Calculated properties

Mo/Ir(111) (single adatom, B step, triangular microfacet) by PBEsol (remark: the same calculation in r2SCAN+rVV10 missed its lab check on barriers) → upper-terrace diffusion barrier (hopping) 0.584 eV, hopping activation energy along the base of the step 0.852 eV, barrier for adatom descent by rolling over the step edge, from the upper-edge site 0.557 eV, Schwoebel barrier for hopping over the step edge (descent saddle less terrace saddle) 0.112 eV, Eex for descent of the step (from the upper edge) 0.361 eV, Ehrlich–Schwoebel barrier for exchange (step-descent saddle energy minus terrace saddle energy) -0.083 eV
single Ru adatom at an A step (with a square microfacet), with Zn in every third site of its edge, of Ru(0001) by r2SCAN+rVV10 (remark: this method missed its lab check on barriers; the adatom is metastable, as it's lower once it enters or rearranges the surface; the slab's magnetism may be an artefact; the added element's arrangement is assumed) → upper-terrace diffusion barrier (hopping) 0.623 eV, hopping activation energy along the base of the step 1.372 eV, barrier for adatom descent by rolling over the step edge, from the upper-edge site 0.863 eV, Schwoebel barrier for hopping over the step edge (descent saddle less terrace saddle) 0.564 eV, Eex for descent of the step (from the upper edge) 0.446 eV, Ehrlich–Schwoebel barrier for exchange (step-descent saddle energy minus terrace saddle energy) 0.146 eV
single Ti adatom at a close-packed step on the Cu(100) surface by PBEsol (remark: the same calculation in r2SCAN+rVV10 missed its lab check on barriers) → upper-terrace diffusion barrier (hopping) 0.558 eV, hopping activation energy along the base of the step 0.314 eV, barrier for adatom descent by rolling over the step edge, from the upper-edge site 1.166 eV, Schwoebel barrier for hopping over the step edge (descent saddle less terrace saddle) 0.773 eV, Eex for descent of the step (from the upper edge) 0.366 eV, Ehrlich–Schwoebel barrier for exchange (step-descent saddle energy minus terrace saddle energy) -0.027 eV
a single Pd adatom at a close-packed step of W(110) by PBEsol (remark: the same calculation in r2SCAN+rVV10 missed its lab check on barriers) → upper-terrace diffusion barrier (hopping) 0.514 eV, hopping activation energy along the base of the step 0.351 eV, barrier for adatom descent by rolling over the step edge, from the upper-edge site 0.781 eV, Schwoebel barrier for hopping over the step edge (descent saddle less terrace saddle) 0.409 eV
single Ru adatom at a B step (with a triangular microfacet) of fcc Co(111) by r2SCAN+rVV10 (remark: this method missed its lab check on barriers) → upper-terrace diffusion barrier (hopping) 0.058 eV, hopping activation energy along the base of the step 0.411 eV, barrier for adatom descent by rolling over the step edge, from the upper-edge site 1.107 eV, Schwoebel barrier for hopping over the step edge (descent saddle less terrace saddle) 1.154 eV, Eex for descent of the step (from the upper edge) 0.155 eV, Ehrlich–Schwoebel barrier for exchange (step-descent saddle energy minus terrace saddle energy) 0.202 eV
isolated Rh adatom at an Sn-alloyed B-type step edge on Rh(111) (Sn in alternate edge sites) by r2SCAN+rVV10 (remark: this method missed its lab check on barriers; the adatom is metastable, as it's lower once it enters or rearranges the surface; the slab's magnetism may be an artefact; the added element's arrangement is assumed) → upper-terrace diffusion barrier (hopping) 0.186 eV, hopping activation energy along the base of the step 0.651 eV, barrier for adatom descent by rolling over the step edge, from the upper-edge site 0.785 eV, Schwoebel barrier for hopping over the step edge (descent saddle less terrace saddle) 0.793 eV, Eex for descent of the step (from the upper edge) 0.150 eV, Ehrlich–Schwoebel barrier for exchange (step-descent saddle energy minus terrace saddle energy) 0.159 eV
a single Al adatom at an A step (with a square microfacet) of Pt(111) by PBEsol (remark: the same calculation in r2SCAN+rVV10 missed its lab check on barriers) → upper-terrace diffusion barrier (hopping) 0.238 eV, hopping activation energy along the base of the step 0.803 eV, barrier for adatom descent by rolling over the step edge, from the upper-edge site 0.495 eV, Schwoebel barrier for hopping over the step edge (descent saddle less terrace saddle) 0.169 eV, Eex for descent of the step (from the upper edge) 0.294 eV, Ehrlich–Schwoebel barrier for exchange (step-descent saddle energy minus terrace saddle energy) -0.033 eV
single Au adatom at a close-packed step on the Mo(110) surface by RPBE (remark: the same calculation in r2SCAN+rVV10 missed its lab check on barriers) → upper-terrace diffusion barrier (hopping) 0.155 eV, hopping activation energy along the base of the step 0.194 eV, barrier for adatom descent by rolling over the step edge, from the upper-edge site 0.202 eV, Schwoebel barrier for hopping over the step edge (descent saddle less terrace saddle) 0.042 eV
Co/Al(111) (single adatom, B step, triangular microfacet) by r2SCAN+rVV10 (remark: this method missed its lab check on barriers; the adatom is metastable, as it's lower once it enters or rearranges the surface; it may sink or react before it hops) → upper-terrace diffusion barrier (hopping) 0.138 eV, barrier for adatom descent by rolling over the step edge, from the upper-edge site 0.582 eV, Schwoebel barrier for hopping over the step edge (descent saddle less terrace saddle) 0.444 eV, Eex for descent of the step (from the upper edge) 0.106 eV, Ehrlich–Schwoebel barrier for exchange (step-descent saddle energy minus terrace saddle energy) -0.032 eV